DFT results

rev-vdW-DF2 run on uncovered (10-10) surface of hexagonal wurtzite-type ZnO, ordered monolayer of the carboxylic acid C7H5F9O2 (R-COOH → RCOO* + H*, R = 1H,1H,2H,2H-perfluorohexyl, H* on a surface anion), 1.99 molecules per nm², 1 per cell (remark: this kind of calculation missed its lab check) finished: monolayer thickness (from the uncoated surface's top atom to the molecules', not counting H) = 5.4 Å
PBEsol on r2SCAN+rVV10 geometries run on T-phase (P4mm) KNbO3 (001) layer between two grounded Fe (001) contacts, 17 cation planes thick, ending in NbO2, bcc Fe strained to fit the film, abrupt single-domain model (remark: the same calculation in HSE06 missed its lab check; sensitive to the k-mesh; carriers spilled into the film in r2SCAN+rVV10, so barriers and fields reflect a pinned band edge, not the interface) finished: electron barrier (interface that the polarization points away from) = 0.21 eV, electron barrier (interface that the polarization points toward) = -0.42 eV, hole barrier (interface that the polarization points away from) = 1.33 eV, hole barrier (interface that the polarization points toward) = 1.96 eV
hybrid DFT (HSE06) run on monoclinic HfO2, La atom occupying a Hf lattice site next to the Cu interstitial, charge +1, spin 1/2, about C1 symmetry, nucleus: Hf with 7 O at 2.05 to 2.23 Å and 1 Cu at 2.56 Å, 2.56 Å from the atom with the most spin (remark: hardly checked against measurements for such a metal; the isotropic part lacks core polarization) finished: principal ¹⁷⁷Hf hyperfine value (smallest in size) = -5.06 MHz, principal ¹⁷⁷Hf hyperfine value (middle in size) = -5.41 MHz, principal ¹⁷⁷Hf hyperfine value (largest in size) = -6.08 MHz
DFT-PBEsol run on layered hexagonal (held flat) ZnO with Al on 4.17% of the cation sites and compensating vacancies on 2.08% of the cation sites, stress-free, one quasi-random Zn45Al2O48 cell (remark: not checked against measurements) finished: energy relative to the wurtzite phase = 104.9 meV per formula unit
PBE0-D3(BJ)//ωB97X-D3(BJ) run on the gas-phase protolysis ScCp2Cl + HCOOH → Sc(HCOO)CpCl + CpH (remark: the same calculation in ωB97M-V missed its lab check on transition metals' reaction enthalpies) finished: reaction enthalpy at 298 K = -34.4 kJ/mol
r2SCAN on HSE06 geometries run on AlN, Li atom occupying an Al lattice site next to a Sc atom occupying an Al lattice site, charge +1, spin 3/2, about Cs symmetry, nucleus: N with 2 Al at 1.86 Å, 1 Li at 1.99 Å and 1 Sc at 2.03 Å, 3.28 Å from the atom with the most spin (remark: in a test radical the isotropic part was over 25% off the all-electron value) finished: isotropic ¹⁴N hyperfine coupling a = 8.48 MHz, axial ¹⁴N hyperfine coupling b (A∥ = a + 2b) = 3.35 MHz
PBEsol + harmonic transition-state theory on rescaled r2SCAN geometries and vibrations run on TaN (P-62m, #189), diffusion of interstitial F, on the way F takes a site of N and pushes that atom out, in the fastest direction, nearly isotropic, under 1 bar of F2, as if the solution stayed dilute and no compound formed (remark: not checked against measurements; a lower path may have been missed; beyond the dilute limit, so only a formal value) finished: log10 of the permeability in atoms/(m s) (100 °C) = -31.2, log10 of the permeability in atoms/(m s) (400 °C) = -9.1, log10 of the permeability in atoms/(m s) (800 °C) = 1.1
DFT (r2SCAN) run on amorphous indium gallium oxide with an atomic In:Ga ratio of 1:1, H atom (neighbours In at 1.86 Å (which has 4 O), In at 1.97 Å (5 O); nearest O at 2.64 and 2.74 Å) at an O vacancy holding one H (charge -1; as H on metal; the missing O was bonded to 4 In; nearest metals In at 2.0 Å, In at 2.1 Å, In at 2.3 Å, In at 2.4 Å and In at 3.8 Å) (remark: such values missed their lab check, which had only other elements; a learned potential made the glass; it may ionize in a larger cell; metals trap two of the electrons, and in HSE06 such forms are almost never as stable as charge +1) finished: quadrupole coupling C_Q of ²H = 0.047 MHz, field-gradient asymmetry η = 0.45
PBEsol on HSE06 geometries run on cubic Y2O3 (Ia-3, #206), Cl atom occupying an O lattice site, charge -1, spin 1, about C1 symmetry, nucleus: Y with 6 O at 2.23 to 2.38 Å, 3.47 Å from the atom with the most spin finished: net spin on the atom (in its Voronoi cell) = 0.113 electrons
r2SCAN+rVV10 on r2SCAN geometries run on initially bare Mo(110), then modified (added F: 4.8 per nm²), recoil ejection of MoF2 from the surface, kick along the outward normal to the group MoF2 as a whole with ligands that it shared with its neighbours, which has 10 Mo-Mo and 4 F-Mo bonds to the surface and whose Mo lies 1.37 Å below the highest atom, 0.84 nm² cell at 0 K (remark: the same calculation in r2SCAN missed its lab check on differences between elements' cohesive energies) finished: frozen-atom removal energy (to take neutral MoF2 far away with every atom frozen) = 11.27 eV
hybrid DFT (HSE06) run on θ-Al2O3 (C2/m, #12), missing Al atom, on the Al site with 4 O neighbours at a mean 1.77 Å, net spin 3 μB at charge +2 and 2 μB at charge +1 (remark: the same atoms are lower as another defect; the spin is unsure) finished: mass-weighted displacement ΔQ between the charge states (+2/+1) = 1.90 amu^½ Å, largest displacement of an atom between the charge states (+2/+1) = 0.20 Å
r2SCAN+rVV10 run on Pca21 HfO2 with N replacing 1.56% of the anions and F replacing 1.56% of the anions, stress-free, Hf32O62NF cell, uniform polarization reversal with the polar and spacer layers swapping roles (remark: not checked against measurements; another path to the same state is lower) finished: switching barrier = 102.9 meV per formula unit
DFT (r2SCAN) run on amorphous gallium zinc oxide with an atomic Ga:Zn ratio of 2:1, 14 non-hydroxyl O atoms (those within 4 Å of the defect) at interstitial H (charge +1; as a hydroxyl; nearest metals Ga at 2.3 Å, Ga at 2.6 Å, Ga at 2.7 Å, Ga at 3.1 Å and Ga at 3.3 Å) (remark: not checked against measurements; a learned potential made the glass; includes a lasting rearrangement of the glass; without the cell's charged background, about 0.2 eV higher per unit of positive charge) finished: mean initial-state O 1s binding-energy shift (relative to the same atoms without the defect) = 0.22 eV
LDA on r2SCAN+rVV10 geometries run on a shorted capacitor of wurtzite GaN (0001) between RuO2-ended SrRuO3(001) electrodes, 8 cation planes thick, cubic perovskite SrRuO3 strained to fit the film, single domain (remark: not checked against measurements; an electrode reconstructed; an interface reacted; a band edge may be pinned at the Fermi level) finished: out-of-plane electric field in the film (negative if it opposes the polarization) = -6.0 MV/cm
hybrid DFT (HSE06) run on beta-Ga2O3, S atom occupying an O lattice site next to a S atom occupying an O lattice site, charge +1, spin 1/2, on the O site with 3 Ga at a mean 1.91 Å and the O site with 3 Ga at a mean 1.91 Å, about Ci symmetry, nucleus: Ga with 4 O at 1.83 to 1.86 Å, 4.77 Å from the atom with the most spin, mean of 2 alike (remark: this charge is never the stable one; the isotropic part lacks core polarization) finished: isotropic ⁶⁹Ga hyperfine coupling a = 12.9 MHz, axial ⁶⁹Ga hyperfine coupling b (A∥ = a + 2b) = 1.22 MHz
ωB97X-D3(BJ) run on gaseous Ge(NH2)(dmamp)⁺, doublet, cation of: amido(1-dimethylamino-2-methyl-2-propoxo)germanium finished: Hirshfeld charge on the Ge atom = 0.53 e, Hirshfeld charge on the amido ligand = 0.02 e, Hirshfeld charge on the 1-dimethylamino-2-methyl-2-propoxo ligand = 0.45 e, Hirshfeld spin population on the Ge atom = 0.58, Hirshfeld spin population on the amido ligand = 0.19, Hirshfeld spin population on the 1-dimethylamino-2-methyl-2-propoxo ligand = 0.24